DFT (PBEsol) run on interstitial C at the (211) twin boundary in θ-CuAl2, areal solute density 1/0.74 nm⁻² (remark: not checked against measurements) finished: E_seg,min (bulk interstitial reference in CuAl2, negative = bound) = -0.31 eV
RPBE run on interstitial C at the coincidence interface of Al-terminated θ-CuAl2(001) with O-terminated α-quartz SiO2(0001), interfacial solute density of one atom per 1.08 nm², 3:5 surface cells in coincidence at 15°, SiO2 side strained by 3.5% and -0.4% (remark: not checked against measurements; an idealized interface, with no sites tried inside the SiO2; the partner has distorted) finished: E_seg,min (bulk interstitial reference in CuAl2, negative = bound) = -1.00 eV
DFT (PBEsol) run on interstitial O at the metastable form of the coincidence interface of Al-terminated θ-CuAl2(001) with Ta-terminated WC-type TaN(0001), interfacial solute density of one atom per 1.08 nm², 3:15 surface cells in coincidence at 15°, TaN side strained by 0.1% and -3.7% (remark: not checked against measurements; an idealized interface, with no sites tried inside the TaN; the clean interface may be only metastable) finished: E_seg,min (bulk interstitial reference in CuAl2, negative = bound) = -0.43 eV